Relaxed structures from a DFT study of these cases:
- a Si dangling bond (backed by three N) with As in place of the Si near the interface of Si3N4 on the polar faces of GaN
- a Si dangling bond (backed by three N) near the interface of Si3N4 on the polar faces of GaN

They can include metastable forms and reference structures, such as a clean host or a free molecule. Learned potentials proposed many of the starting structures, and made any amorphous part.

A periodic cell (AsGa75H20N146Si49, charge +1, net moment 1 μB), relaxed in r2SCAN:
291
Lattice="11.4786 0 0 -0.4415 11.4701 0 -0.2932 -0.2245 23.9293" pbc="T T T"
H 7.22 10.327 0.026
N 10.167 1.222 0.439
N 0.07 6.603 0.526
N 9.167 4.399 0.639
N 3.242 5.716 0.744
N 6.974 1.99 0.777
N 3.792 2.666 0.849
N 0.777 3.576 0.845
N 5.909 5.069 0.762
N 2.2 8.842 0.808
N 10.539 9.615 0.77
N 4.303 11.099 0.79
N 1.691 0.404 0.855
N 8.288 7.366 0.884
N 5.267 8.1 0.974
N 7.416 10.426 1.012
Ga 8.726 2.504 1.234
Ga 5.663 3.206 1.347
Ga 7.755 5.556 1.302
Ga 1.82 7.016 1.285
Ga 10.129 7.818 1.328
Ga 9.24 10.969 1.312
Ga 0.405 1.66 1.359
Ga 10.927 4.862 1.412
Ga 0.836 10.154 1.385
Ga 6.527 0.299 1.454
Ga 3.366 0.864 1.502
Ga 2.584 4.035 1.487
Ga 3.923 9.371 1.523
Ga 7.024 8.642 1.577
Ga 4.81 6.357 1.704
N 8.792 2.501 3.248
N 0.361 1.735 3.331
N 5.642 3.266 3.338
N 10.959 4.826 3.324
N 7.84 5.545 3.282
N 1.732 7.053 3.27
N 10.109 7.833 3.287
N 9.226 10.934 3.289
N 6.531 0.201 3.401
N 3.468 0.947 3.431
N 2.572 4.025 3.399
N 3.912 9.374 3.433
N 0.818 10.101 3.355
N 7.007 8.618 3.474
N 4.79 6.341 3.554
Ga 7.005 2.005 3.95
Ga 9.185 4.277 3.944
Ga 1.674 0.435 4
Ga 10.089 1.239 3.985
Ga 3.907 2.737 4.034
Ga 0.792 3.503 3.995
Ga 6.122 5.007 4.041
Ga -0.043 6.594 3.982
Ga 8.347 7.311 3.99
Ga 2.127 8.846 4.014
Ga 10.527 9.635 3.971
Ga 7.464 10.438 4.014
Ga 2.996 5.798 4.07
Ga 5.244 8.136 4.127
Ga 4.348 11.169 4.081
N 10.092 1.226 5.945
N 7.004 1.991 5.921
N 0.812 3.508 5.943
N 9.21 4.281 5.901
N -0.054 6.584 5.929
N 8.344 7.336 5.935
N 10.528 9.644 5.925
N 1.685 0.451 5.963
N 3.899 2.748 5.977
N 6.12 5.028 5.97
N 3.012 5.802 5.992
N 5.233 8.109 6.035
N 2.132 8.864 5.959
N 7.457 10.418 5.959
N 4.344 11.162 6.013
Ga 6.565 0.213 6.608
Ga 3.443 0.967 6.63
Ga 0.376 1.73 6.624
Ga 8.762 2.498 6.576
Ga 5.674 3.241 6.605
Ga 2.571 4.013 6.625
Ga 10.977 4.79 6.573
Ga 7.89 5.552 6.57
Ga 4.792 6.3 6.617
Ga 1.703 7.09 6.618
Ga 10.104 7.871 6.586
Ga 7.022 8.629 6.59
Ga 3.889 9.378 6.635
Ga 0.807 10.144 6.621
Ga 9.22 10.914 6.61
N 8.761 2.501 8.528
N 5.668 3.237 8.549
N 10.995 4.793 8.526
N 7.884 5.568 8.5
N 1.718 7.092 8.546
N 10.113 7.902 8.536
N 7.006 8.63 8.527
N 6.552 0.198 8.564
N 3.447 0.969 8.58
N 0.391 1.73 8.592
N 2.579 4.017 8.57
N 4.793 6.289 8.555
N 3.891 9.36 8.564
N 0.82 10.147 8.587
N 9.219 10.911 8.566
Ga 9.21 4.302 9.126
Ga -0.055 6.601 9.141
Ga 8.342 7.355 9.126
Ga 5.24 8.086 9.147
Ga 10.088 1.23 9.194
Ga 6.999 1.981 9.194
Ga 3.901 2.749 9.23
Ga 0.832 3.515 9.246
Ga 6.134 5.017 9.165
Ga 3.017 5.801 9.209
Ga 2.134 8.863 9.236
Ga 7.449 10.402 9.195
Ga 4.322 11.147 9.188
Ga 1.708 0.443 9.285
Ga 10.549 9.679 9.281
N 9.205 4.344 11.048
N 8.352 7.381 11.037
N 10.068 1.246 11.132
N 6.148 4.987 11.113
N 3.012 5.804 11.15
N -0.054 6.637 11.057
N 5.253 8.05 11.081
N 4.284 11.098 11.121
N 7 1.964 11.159
N 3.902 2.758 11.18
N 0.833 3.53 11.241
N 2.151 8.836 11.186
N 7.434 10.4 11.16
N 1.72 0.429 11.262
N 10.559 9.744 11.313
Ga 6.482 0.16 11.726
Ga 8.781 2.568 11.697
Ga 10.967 4.87 11.653
Ga 7.878 5.627 11.717
Ga 4.805 6.255 11.71
Ga 10.099 7.901 11.734
Ga 7.006 8.592 11.706
Ga 5.675 3.219 11.781
Ga 1.682 7.052 11.818
Ga 3.938 9.286 11.755
Ga 3.49 0.965 11.875
Ga 0.356 1.712 11.853
Ga 2.612 4.054 11.929
Ga 9.133 11.003 11.868
Ga 0.933 10.107 12.011
H 0.213 1.517 13.39
H 3.736 1.112 13.451
N 8.955 2.954 13.547
N 6.113 0.006 13.561
N 10.804 5.204 13.583
N 8.091 5.782 13.633
N 5.026 6.106 13.606
N 10.009 7.825 13.632
N 6.994 8.292 13.597
N 1.415 7.125 13.74
N 4.069 8.684 13.746
N 2.97 4.274 13.803
N 9.035 -0.006 13.933
N 5.595 3.136 13.874
H -0.003 4.539 13.998
N 1.578 9.814 13.96
H 6.569 3.388 14.087
Si 9.159 4.577 14.077
Si 8.411 7.426 14.15
H 4.272 9.622 14.127
Si 5.506 7.616 14.196
Si -0.206 6.838 14.261
H 0.467 2.66 14.442
Si 4.574 4.652 14.36
Si 2.394 8.335 14.481
H 9.336 10.968 14.479
Si 5.628 1.339 14.594
Si 6.973 11.174 14.628
Si 8.85 1.715 14.706
N 0.569 3.399 15.143
N 7.277 1.377 15.294
Si 2.192 3.903 15.268
Si 0.91 10.599 15.252
N 1.537 0.807 15.509
N 9.218 4.328 15.742
N 10.684 10.644 15.674
N 4.678 0.475 15.922
N 10.112 1.835 15.901
N 3.386 2.742 15.863
N 5.703 7.656 15.909
N 8.48 7.866 15.858
N -0.368 6.789 16.012
N 6.607 10.185 15.95
N 4.727 4.836 16.095
Si 10.629 3.458 16.158
N 2.812 8.039 16.174
Si -0.091 0.804 16.274
Si 3.037 1.177 16.281
H 9.064 5.119 16.354
N 1.966 5.247 16.403
Si 7.048 8.591 16.448
Si 9.826 7.591 16.886
Si 4.385 7.931 16.903
N 1.3 10.032 16.9
Si 5.281 10.873 16.937
Si 4.561 3.347 16.989
H 6.468 2.086 17.143
Si 0.509 5.742 17.147
Si 3.46 5.393 17.204
Si -0.353 10.199 17.295
N 4.253 9.579 17.537
N 11.082 4.198 17.605
Si 2.52 9.167 17.602
N 5.715 2.381 17.77
H 6.795 6.114 17.799
N 2.612 1.339 17.933
N 10.323 8.912 17.938
N -0.14 0.316 18.001
N 9.413 6.439 18.072
N 4.072 6.698 18.107
N 6.824 0.129 18.215
N 3.518 4.005 18.213
N 7.082 8.763 18.163
H 2.036 0.611 18.328
H 8.738 2.113 18.584
N 0.61 6.718 18.599
Si 7.925 6 18.731
Si 2.725 2.712 18.942
Si 7.354 10.359 18.895
Si 10.017 3.876 19.006
N 9.612 2.191 19.1
Si 5.84 1.281 19.204
N 8.296 4.401 19.182
N 2.113 8.838 19.341
Si 10.338 0.672 19.394
Si 10.566 6.485 19.367
N 8.972 10.654 19.495
Si 10.114 9.283 19.636
Si 6.51 8.106 19.723
Si 4.271 6.275 19.825
Si 1.606 7.258 19.937
N 4.976 -0.118 19.994
N 1.377 3.005 20.003
N 3.945 2.248 20.059
N 10.903 4.933 20.072
N 5.402 4.92 20.242
N 7.514 6.827 20.23
N 2.566 5.854 20.286
N 9.91 7.753 20.312
N 4.902 7.905 20.292
N 6.642 9.73 20.335
Si 7.115 4.069 20.377
N 2.145 0.304 20.506
N 6.384 2.511 20.454
Si 1.123 4.63 20.6
N -0.027 9.869 20.606
Si 1.717 10.043 20.591
Si 3.776 0.714 20.799
Si 4.782 9.701 20.825
Si 4.874 3.403 20.862
Si 1.098 1.558 21.035
N 10.963 0.913 21.097
H -0.393 10.683 21.115
Si 8.708 7.348 21.461
H 0.167 8.212 21.532
N 0.714 7.349 21.566
N 3.125 9.845 21.706
Si 7.263 10.066 21.928
N 7.572 4.233 22
N 8.367 0.258 22.16
N 0.803 4.797 22.323
N 8.204 8.711 22.324
N 4.091 3.654 22.396
N 9.575 6.022 22.369
N 5.528 10.119 22.43
H 7.577 0.79 22.547
N 4.069 0.926 22.477
Si 9.816 1.226 22.491
N 10.18 2.992 22.533
N 1.568 2.178 22.572
Si -0.145 6.215 22.634
Si 9.054 4.354 22.788
Si 0.37 3.319 23.049
Si 4.046 10.803 22.968
Si 3.258 2.279 23.081
As 4.374 5.28 23.177
H 1.981 8.672 23.717
H 10.177 9.383 23.677
H 7.949 7.378 23.813
H 4.994 7.864 23.881

A periodic cell (AsGa75H20N146Si49, charge +2), relaxed in r2SCAN:
291
Lattice="11.4786 0 0 -0.4415 11.4701 0 -0.2932 -0.2245 23.9293" pbc="T T T"
H 7.226 10.321 0.025
N 10.167 1.225 0.437
N 0.075 6.607 0.53
N 9.172 4.403 0.645
N 3.248 5.718 0.744
N 6.974 1.991 0.785
N 3.795 2.668 0.849
N 0.781 3.58 0.847
N 5.911 5.071 0.768
N 2.203 8.845 0.807
N 10.54 9.618 0.768
N 4.304 11.101 0.789
N 1.691 0.412 0.878
N 8.291 7.367 0.888
N 5.269 8.102 0.976
N 7.419 10.426 1.01
Ga 8.728 2.514 1.234
Ga 7.759 5.556 1.306
Ga 1.825 7.017 1.29
Ga 10.131 7.82 1.331
Ga 9.241 10.971 1.314
Ga 0.396 1.675 1.364
Ga 5.665 3.211 1.352
Ga 10.927 4.865 1.415
Ga 0.836 10.148 1.385
Ga 6.531 0.296 1.459
Ga 3.378 0.872 1.51
Ga 2.587 4.04 1.49
Ga 3.926 9.371 1.527
Ga 7.027 8.642 1.581
Ga 4.812 6.36 1.711
N 8.793 2.502 3.248
N 0.362 1.737 3.331
N 5.644 3.267 3.34
N 10.962 4.827 3.326
N 7.841 5.547 3.285
N 1.735 7.056 3.271
N 10.111 7.835 3.288
N 9.228 10.936 3.289
N 6.532 0.202 3.403
N 3.469 0.948 3.433
N 2.575 4.027 3.401
N 3.913 9.376 3.434
N 0.82 10.105 3.351
N 7.008 8.62 3.477
N 4.792 6.343 3.559
Ga 9.187 4.279 3.945
Ga 1.675 0.438 4.004
Ga 10.088 1.24 3.986
Ga 7.007 2.006 3.952
Ga 3.909 2.74 4.037
Ga 0.794 3.507 3.997
Ga 6.124 5.008 4.044
Ga -0.041 6.596 3.983
Ga 8.348 7.312 3.992
Ga 2.129 8.847 4.015
Ga 10.527 9.637 3.97
Ga 7.466 10.439 4.016
Ga 2.997 5.8 4.073
Ga 5.246 8.138 4.13
Ga 4.35 11.169 4.084
N 10.094 1.227 5.945
N 7.005 1.991 5.922
N 0.813 3.509 5.945
N 9.211 4.281 5.903
N -0.052 6.585 5.931
N 8.345 7.336 5.937
N 10.53 9.645 5.925
N 1.687 0.452 5.964
N 3.9 2.748 5.98
N 6.121 5.028 5.974
N 3.013 5.802 5.995
N 5.234 8.11 6.037
N 2.132 8.865 5.96
N 7.458 10.419 5.961
N 4.345 11.163 6.015
Ga 6.566 0.213 6.607
Ga 3.444 0.968 6.63
Ga 0.377 1.73 6.623
Ga 8.763 2.499 6.575
Ga 5.675 3.241 6.605
Ga 2.571 4.014 6.625
Ga 10.978 4.791 6.572
Ga 7.892 5.553 6.569
Ga 4.793 6.301 6.616
Ga 1.704 7.09 6.617
Ga 10.106 7.872 6.584
Ga 7.024 8.629 6.589
Ga 3.89 9.378 6.634
Ga 0.808 10.145 6.62
Ga 9.222 10.915 6.608
N 8.762 2.5 8.529
N 10.996 4.793 8.528
N 7.885 5.567 8.502
N 1.718 7.091 8.549
N 10.114 7.902 8.536
N 7.007 8.629 8.527
N 6.552 0.197 8.565
N 3.448 0.969 8.582
N 0.392 1.73 8.593
N 5.669 3.236 8.552
N 2.579 4.017 8.573
N 4.793 6.289 8.558
N 3.892 9.36 8.566
N 0.821 10.148 8.588
N 9.22 10.911 8.566
Ga 9.211 4.301 9.123
Ga -0.055 6.6 9.138
Ga 8.343 7.355 9.122
Ga 5.242 8.086 9.143
Ga 10.09 1.23 9.19
Ga 7.001 1.98 9.189
Ga 3.901 2.749 9.226
Ga 0.831 3.515 9.241
Ga 6.135 5.018 9.16
Ga 3.017 5.801 9.204
Ga 2.134 8.862 9.23
Ga 7.451 10.401 9.188
Ga 4.323 11.146 9.182
Ga 1.708 0.444 9.283
Ga 10.549 9.678 9.274
N 9.205 4.342 11.048
N 8.352 7.379 11.037
N 10.071 1.246 11.132
N 6.149 4.986 11.113
N -0.055 6.636 11.058
N 5.253 8.049 11.081
N 4.284 11.097 11.12
N 7.001 1.96 11.159
N 3.903 2.756 11.184
N 0.834 3.53 11.243
N 3.014 5.802 11.155
N 2.15 8.833 11.186
N 7.436 10.397 11.157
N 1.722 0.43 11.267
N 10.559 9.742 11.311
Ga 10.964 4.869 11.648
Ga 6.484 0.155 11.716
Ga 8.782 2.566 11.693
Ga 7.881 5.625 11.709
Ga 4.808 6.254 11.701
Ga 10.098 7.9 11.728
Ga 7.007 8.591 11.7
Ga 3.937 9.285 11.744
Ga 5.679 3.218 11.766
Ga 1.68 7.052 11.81
Ga 3.493 0.961 11.871
Ga 0.355 1.712 11.853
Ga 2.611 4.05 11.913
Ga 9.135 11.001 11.856
Ga 0.929 10.107 11.999
H 0.215 1.529 13.394
H 3.763 1.118 13.453
N 8.949 2.953 13.547
N 6.117 -0.006 13.555
N 10.796 5.202 13.582
N 8.084 5.782 13.632
N 5.025 6.102 13.606
N 10.006 7.818 13.63
N 6.991 8.292 13.596
N 1.418 7.109 13.744
N 4.066 8.677 13.747
N 2.979 4.273 13.815
N 9.038 -0.008 13.93
N 5.598 3.133 13.881
H -0.013 4.535 13.993
N 1.571 9.801 13.96
H 6.575 3.381 14.084
Si 9.153 4.574 14.077
Si 8.407 7.425 14.148
H 4.269 9.618 14.121
Si 5.505 7.619 14.195
Si -0.212 6.831 14.261
H 0.465 2.671 14.438
Si 4.596 4.646 14.364
Si 2.395 8.33 14.477
H 9.34 10.964 14.472
Si 5.636 1.332 14.574
Si 6.979 11.165 14.62
Si 8.851 1.709 14.701
N 0.563 3.407 15.146
Si 0.902 10.589 15.25
N 7.277 1.369 15.288
Si 2.174 3.921 15.281
N 1.535 0.8 15.506
N 9.211 4.33 15.745
N 10.679 10.641 15.673
N 4.678 0.489 15.917
N 10.11 1.836 15.901
N 3.358 2.757 15.871
N 5.702 7.649 15.908
N 8.479 7.862 15.857
N 6.603 10.177 15.941
N -0.371 6.786 16.014
N 4.734 4.831 16.098
Si 10.62 3.459 16.162
N 2.814 8.031 16.177
Si -0.097 0.8 16.274
Si 3.03 1.173 16.271
H 9.055 5.12 16.355
N 1.97 5.254 16.42
Si 7.048 8.586 16.445
Si 9.82 7.586 16.889
Si 4.389 7.928 16.905
N 1.294 10.024 16.895
Si 5.287 10.872 16.924
Si 4.563 3.345 16.983
H 6.47 2.077 17.126
Si 3.47 5.401 17.211
Si 0.499 5.744 17.156
Si -0.358 10.195 17.294
N 4.245 9.584 17.52
N 11.082 4.199 17.608
Si 2.511 9.162 17.604
N 5.699 2.348 17.746
H 6.789 6.101 17.814
N 2.613 1.342 17.928
N 10.316 8.909 17.937
N -0.138 0.313 18
N 9.407 6.435 18.077
N 4.08 6.7 18.112
N 6.829 0.119 18.202
N 3.529 3.999 18.211
N 7.078 8.762 18.16
H 2.006 0.626 18.303
H 8.752 2.111 18.565
N 0.603 6.722 18.601
Si 7.922 5.989 18.745
Si 2.714 2.709 18.948
Si 7.36 10.353 18.89
Si 10.019 3.875 19.015
N 9.617 2.188 19.098
Si 5.849 1.257 19.186
N 8.304 4.396 19.199
N 2.114 8.837 19.338
Si 10.341 0.672 19.397
Si 10.561 6.485 19.372
N 8.972 10.654 19.491
Si 10.113 9.284 19.635
Si 6.515 8.11 19.724
Si 4.271 6.279 19.835
Si 1.602 7.259 19.937
N 4.972 -0.112 19.981
N 1.367 3.008 20.001
N 3.916 2.261 20.076
N 10.907 4.935 20.075
N 5.397 4.925 20.246
N 7.522 6.839 20.235
N 2.563 5.855 20.279
N 9.908 7.755 20.315
N 4.904 7.908 20.289
N 6.642 9.736 20.332
N 6.36 2.511 20.39
Si 7.154 4.046 20.425
N 2.143 0.306 20.5
Si 1.123 4.634 20.609
N -0.027 9.87 20.599
Si 1.716 10.046 20.585
Si 3.774 0.716 20.797
Si 4.784 9.704 20.827
Si 4.868 3.41 20.86
Si 1.093 1.554 21.039
N 10.961 0.911 21.097
H -0.395 10.679 21.114
Si 8.711 7.349 21.474
H 0.168 8.218 21.532
N 0.708 7.351 21.558
N 3.128 9.851 21.697
Si 7.265 10.081 21.927
N 7.565 4.188 22.026
N 8.361 0.273 22.155
N 0.81 4.801 22.327
N 8.207 8.725 22.317
N 4.098 3.655 22.398
N 9.582 6.03 22.374
N 5.528 10.127 22.423
N 4.073 0.928 22.474
Si 9.813 1.24 22.495
N 10.186 2.999 22.532
H 7.576 0.8 22.559
N 1.569 2.178 22.573
Si -0.144 6.216 22.643
Si 9.029 4.355 22.786
Si 4.048 10.807 22.971
Si 3.264 2.284 23.082
Si 0.369 3.323 23.053
As 4.388 5.279 23.188
H 1.986 8.671 23.716
H 10.176 9.384 23.675
H 7.948 7.368 23.816
H 4.996 7.862 23.884

A periodic cell (AsGa75H20N146Si49), relaxed in r2SCAN:
291
Lattice="11.4786 0 0 -0.4415 11.4701 0 -0.2932 -0.2245 23.9293" pbc="T T T"
H 7.266 10.345 0.036
N 10.189 1.229 0.484
N 0.065 6.634 0.559
N 9.236 4.396 0.659
N 6.067 5.089 0.658
N 7.012 1.98 0.798
N 3.861 2.703 0.846
N 3.127 5.785 0.846
N 2.189 8.867 0.841
N 10.555 9.644 0.796
N 4.314 11.104 0.795
N 1.71 0.441 0.864
N 0.846 3.589 0.892
N 8.327 7.387 0.909
N 5.28 8.12 0.923
N 7.433 10.432 1.027
Ga 8.75 2.526 1.242
Ga 5.733 3.26 1.286
Ga 7.823 5.567 1.315
Ga 9.249 10.982 1.342
Ga 0.434 1.697 1.385
Ga 10.977 4.876 1.427
Ga 1.817 7.034 1.357
Ga 10.153 7.843 1.353
Ga 0.856 10.19 1.399
Ga 6.537 0.303 1.459
Ga 3.395 0.904 1.491
Ga 2.644 4.094 1.498
Ga 4.804 6.308 1.494
Ga 3.93 9.363 1.519
Ga 7.024 8.638 1.567
N 8.812 2.518 3.264
N 5.671 3.294 3.313
N 10.986 4.844 3.346
N 7.883 5.564 3.3
N 1.718 7.096 3.342
N 10.124 7.859 3.313
N 9.236 10.951 3.314
N 6.542 0.215 3.41
N 3.487 0.966 3.429
N 0.374 1.756 3.355
N 2.598 4.03 3.427
N 4.821 6.35 3.432
N 3.919 9.386 3.433
N 0.827 10.135 3.372
N 7.017 8.633 3.471
Ga 7.017 2.029 3.93
Ga 1.693 0.463 4.003
Ga 10.101 1.258 3.995
Ga 3.939 2.76 4.02
Ga 0.822 3.527 4.003
Ga 9.21 4.293 3.951
Ga 6.131 5.044 3.995
Ga 3.038 5.827 4.017
Ga -0.035 6.614 4.012
Ga 8.36 7.332 3.989
Ga 2.133 8.873 4.028
Ga 10.541 9.657 3.984
Ga 7.468 10.448 4.014
Ga 5.247 8.116 4.078
Ga 4.358 11.178 4.072
N 7.01 2.007 5.916
N 9.218 4.295 5.915
N 6.125 5.05 5.948
N 8.348 7.356 5.942
N 10.534 9.662 5.943
N 1.693 0.471 5.973
N 10.098 1.241 5.96
N 3.913 2.762 5.976
N 0.818 3.526 5.959
N 3.026 5.824 5.969
N -0.057 6.599 5.961
N 5.233 8.117 6.007
N 2.134 8.889 5.976
N 7.46 10.432 5.965
N 4.348 11.176 6.012
Ga 6.567 0.231 6.596
Ga 3.452 0.986 6.622
Ga 0.383 1.748 6.627
Ga 8.764 2.513 6.572
Ga 5.683 3.263 6.585
Ga 2.584 4.037 6.603
Ga 10.981 4.804 6.582
Ga 7.89 5.569 6.556
Ga 4.796 6.315 6.598
Ga 1.713 7.103 6.605
Ga 10.104 7.89 6.595
Ga 7.015 8.64 6.575
Ga 3.897 9.388 6.62
Ga 0.812 10.165 6.628
Ga 9.222 10.929 6.611
N 8.756 2.513 8.531
N 5.666 3.253 8.54
N 10.988 4.806 8.539
N 7.878 5.582 8.496
N 4.787 6.304 8.547
N 1.711 7.107 8.545
N 10.104 7.92 8.548
N 6.996 8.641 8.52
N 6.547 0.211 8.56
N 3.443 0.985 8.58
N 0.387 1.743 8.602
N 2.575 4.034 8.562
N 3.886 9.372 8.559
N 0.814 10.165 8.601
N 9.214 10.925 8.573
Ga 9.2 4.315 9.122
Ga -0.062 6.617 9.139
Ga 8.331 7.369 9.121
Ga 5.231 8.099 9.139
Ga 10.081 1.244 9.193
Ga 6.991 1.995 9.185
Ga 3.897 2.768 9.214
Ga 0.828 3.531 9.239
Ga 6.127 5.033 9.151
Ga 3.009 5.817 9.197
Ga 2.128 8.876 9.233
Ga 7.442 10.411 9.184
Ga 4.316 11.158 9.172
Ga 1.705 0.46 9.287
Ga 10.541 9.693 9.285
N 9.184 4.351 11.048
N 8.332 7.391 11.037
N 10.054 1.256 11.136
N 6.13 4.999 11.102
N 2.99 5.819 11.144
N -0.075 6.652 11.06
N 5.232 8.065 11.077
N 4.266 11.108 11.109
N 6.984 1.972 11.156
N 3.887 2.774 11.172
N 0.814 3.542 11.24
N 2.131 8.849 11.192
N 7.422 10.403 11.153
N 1.713 0.445 11.277
N 10.544 9.756 11.323
Ga 10.945 4.883 11.646
Ga 6.469 0.163 11.707
Ga 8.763 2.576 11.695
Ga 7.857 5.636 11.709
Ga 4.785 6.267 11.694
Ga 10.075 7.912 11.739
Ga 6.984 8.599 11.705
Ga 5.661 3.233 11.773
Ga 1.658 7.064 11.821
Ga 3.919 9.298 11.754
Ga 3.49 0.982 11.854
Ga 0.34 1.726 11.851
Ga 2.59 4.068 11.918
Ga 9.116 11.012 11.866
Ga 0.912 10.12 12.019
H 3.816 1.147 13.448
H 0.192 1.523 13.389
N 6.082 -0.035 13.533
N 8.926 2.955 13.553
N 10.763 5.213 13.576
N 8.051 5.78 13.627
N 4.989 6.113 13.588
N 9.963 7.831 13.64
N 6.953 8.287 13.596
N 1.365 7.135 13.746
N 4.021 8.689 13.75
N 2.932 4.284 13.794
N 9.004 -0.006 13.932
N 5.558 3.139 13.856
H -0.039 4.55 13.988
N 1.522 9.828 13.981
H 6.528 3.377 14.094
Si 9.123 4.582 14.075
H 4.228 9.626 14.133
Si 8.366 7.42 14.153
Si 5.46 7.618 14.193
Si 4.539 4.658 14.338
Si -0.256 6.842 14.27
H 0.436 2.667 14.41
Si 5.542 1.301 14.54
Si 2.342 8.346 14.488
H 9.301 10.969 14.484
Si 6.934 11.154 14.612
Si 8.795 1.71 14.703
N 0.532 3.404 15.116
N 7.215 1.356 15.258
Si 2.156 3.907 15.259
Si 0.844 10.601 15.278
N 1.476 0.81 15.536
N 9.193 4.343 15.742
N 10.616 10.659 15.7
N 3.335 2.738 15.846
N 4.607 0.427 15.875
N 10.051 1.847 15.924
N 5.642 7.636 15.907
N 8.424 7.828 15.868
N 6.56 10.144 15.916
N -0.433 6.767 16.025
Si 10.6 3.464 16.128
N 4.695 4.837 16.067
N 2.744 8.043 16.177
Si -0.148 0.815 16.301
Si 2.991 1.176 16.285
H 9.016 5.113 16.374
N 1.946 5.242 16.413
Si 6.995 8.558 16.454
Si 4.543 3.338 16.937
Si 9.744 7.545 16.928
Si 4.323 7.928 16.899
N 1.221 10.032 16.926
Si 5.234 10.836 16.893
H 6.418 2.023 17.003
Si 0.494 5.763 17.147
Si 3.45 5.384 17.206
Si -0.437 10.202 17.32
N 4.196 9.572 17.515
N 5.673 2.318 17.638
N -0.374 4.153 17.585
Si 2.462 9.173 17.606
N 2.583 1.36 17.939
N 10.235 8.906 17.947
N -0.232 0.343 18.031
H 6.709 5.917 17.96
N 9.314 6.391 18.119
N 4.024 6.702 18.107
N 6.785 0.07 18.158
N 3.566 4.007 18.212
N 7.038 8.723 18.168
H 2.025 0.632 18.36
H 8.902 2.066 18.462
N 0.528 6.769 18.572
Si 7.856 5.855 18.882
Si 7.311 10.323 18.891
Si 2.779 2.719 18.967
Si 10.118 3.902 18.99
Si 5.765 1.224 19.085
N 8.424 4.29 19.195
N 9.48 2.164 19.309
N 2.074 8.854 19.342
Si 10.511 6.481 19.372
Si 10.33 0.619 19.505
N 8.935 10.632 19.54
Si 10.076 9.265 19.66
Si 4.138 6.337 19.848
Si 6.488 8.066 19.751
N 4.932 -0.187 19.938
Si 1.498 7.308 19.943
N 4.071 2.22 19.99
N 1.441 3.035 20.033
N 10.958 4.94 20.066
N 6.477 2.349 20.228
N 2.45 5.91 20.25
N 7.476 6.79 20.304
N 9.878 7.741 20.33
N 4.852 7.93 20.287
N 6.636 9.705 20.343
Si 7.928 3.174 20.404
N 2.166 0.33 20.521
N 5.119 5.083 20.544
Si 1.157 4.666 20.634
N -0.04 9.889 20.583
Si 1.717 10.064 20.606
Si 5.123 3.372 20.739
Si 3.817 0.714 20.789
Si 4.763 9.692 20.822
N 11.004 0.918 21.146
Si 1.149 1.593 21.077
H -0.408 10.673 21.133
Si 8.694 7.313 21.499
N 0.672 7.395 21.588
H 0.11 8.244 21.577
N 3.111 9.832 21.724
Si 7.27 10.058 21.935
N 7.878 3.68 21.951
N 8.41 0.256 22.19
N 0.84 4.84 22.348
N 8.207 8.701 22.339
N 4.434 3.505 22.359
N 9.586 5.989 22.376
N 5.529 10.108 22.422
N 4.123 0.901 22.461
H 7.63 0.791 22.599
Si 9.866 1.243 22.573
N 1.712 2.244 22.576
N 10.365 2.968 22.602
As 4.758 5.243 22.664
Si -0.144 6.232 22.675
Si 9.148 4.272 22.796
Si 4.053 10.787 22.975
Si 3.411 2.305 23.075
Si 0.503 3.349 23.102
H 1.962 8.66 23.749
H 10.187 9.407 23.704
H 7.991 7.39 23.837
H 5.015 7.952 23.833
